Calculations on an O vacancy near the o-HfO2(100)/a-Al2O3 interface (a-Al2O3 side, 1.9 Å from interface 2, site with 3 Al nearest neighbors) with TASK (remark: one site in one model; a metastable level in HSE06; not converged with the cell's size; the same calculation in HSE06 missed its lab check) yield a transition level above valence band of orthorhombic HfO2 (+1/0) of 2.68 eV.